* SiSn (001) surface [Fmmm, #69], 5.5 Å film, hydrogen-capped: rev-vdW-DF2 ionisation energy 5.0 eV
* BiIn₂Sb₃Te₉ [Cm, #8], isolated sheet, 1 layer: HSE06+D3 ionisation energy 5.2 eV
* Ga₆PAs₅ (010) surface [Cm, #8], 11.9 Å film: r2SCAN meta-GGA ionisation energy 5.2 eV
* Fr₂PtI₆, slab cut parallel to the (111) plane, about 13 Å thick (on the ordered crystal's own axes), with Rb for the outermost Fr: HSE06 hybrid DFT ionisation energy 6.2 eV
* K2Ag2GeS4 [Fddd], (001) surface, 10.4 Å film: DFT-LDA ionisation energy 5.2 eV
* CuBi₃O₆ (110) surface [P2/m, #10], 6.3 Å film: HSEsol ionisation energy 6.0 eV
* HfSnSe₄ [P2₁/m, #11], isolated sheet, 1 layer: DFT-LDA ionisation energy 6.1 eV
* Pb₂HgS₂I₂ (010) surface [C2/m, #12], 6.6 Å film: HISS ionisation energy 6.4 eV